GdI4Na (space group P2/m, #10) by PBEsol, at the ground state's structure → estimated energy of the trivalent cerium 5d state below the bottom of the conduction band 0.74 eV